Computed values

sapphire (aluminium oxide), rhodium interstitial, charge +1, spin 1, about S6 symmetry, nucleus: O with 4 Al at 1.88 to 2.09 Å and 1 Rh at 2.15 Å, 2.15 Å from the atom with the most spin, mean of 6 alike by r2SCAN on HSE06 geometries (remark: in a test radical the isotropic part was over 25% off the all-electron value) -> Fermi contact hyperfine coupling a_iso of ¹⁷O -36.0 MHz, anisotropic part b of the ¹⁷O hyperfine interaction (A∥ = a_iso + 2b) -7.99 MHz
monoclinic hafnium dioxide in P2₁/c, indium atom occupying a hafnium lattice site paired with a titanium atom occupying a hafnium lattice site, charge 0, spin 1/2, about C1 symmetry, nucleus: O with 1 Ti at 2.05 Å, 1 Hf at 2.21 Å and 1 In at 2.34 Å, with the most spin by r2SCAN on HSE06 geometries (remark: a lower, rearranged state exists; in a test radical the isotropic part was over 25% off the all-electron value) -> Fermi contact hyperfine coupling a_iso of ¹⁷O -90.2 MHz, anisotropic part b of the ¹⁷O hyperfine interaction (A∥ = a_iso + 2b) -113 MHz
monoclinic zirconium oxide, aluminum atom occupying a zirconium lattice site paired with the hydrogen interstitial, charge +1, spin 1/2, about C1 symmetry, nucleus: O with 4 Zr at 2.15 to 2.33 Å, 2.54 Å from the atom with the most spin by r2SCAN on HSE06 geometries (remark: a lower, rearranged state exists; in a test radical the isotropic part was over 25% off the all-electron value) -> Fermi contact hyperfine coupling a_iso of ¹⁷O -6.74 MHz, anisotropic part b of the ¹⁷O hyperfine interaction (A∥ = a_iso + 2b) -4.83 MHz
beta-Ga2O3 in C2/m, Fe on Ga's site next to Mg on Ga's site, charge +1, spin 3/2, on the Ga site with 6 O at a mean 2.00 Å and the Ga site with 6 O at a mean 2.00 Å, about C1 symmetry, nucleus: O with 1 Fe at 1.91 Å, 2 Ga at 1.91 to 2.07 Å and 1 Mg at 2.20 Å, 1.91 Å from the atom with the most spin by HSE06 (remark: the ground state is unsure) -> Fermi contact hyperfine coupling a_iso of ¹⁷O -3.31 MHz, anisotropic part b of the ¹⁷O hyperfine interaction (A∥ = a_iso + 2b) 4.22 MHz, ¹⁷O C_Q -6.26 MHz, asymmetry of the EFG tensor 0.68, net unpaired spin inside the atomic Voronoi polyhedron -0.019 electrons, site-projected net spin of s character (PAW sphere) 0.001 electrons